Simulation summary

compound	symmetry	case	theory	remark	result
BaAl4	I4/mmm	(100) surface, 6.8 Å film	PBEsol	-	work function 3.68 eV
Ge4Te3Se	-	antimony dopant on a tellurium site (Sb_Te) (site 2 of 2) in a sheet, doped with 16.7% antimony	PBE	doubtful	work function 4.26 eV
CoCu	P2/m	-	MEAM (force field)	-	volume 11.6 Å³/atom
TiSi2O6	C222	neutral vacancy on the silicon sublattice (V_Si), 36 atoms/cell	HSE03	-	theoretical widest gap near the Fermi level 4.075 eV; theoretical gap between filled and empty levels 4.075 eV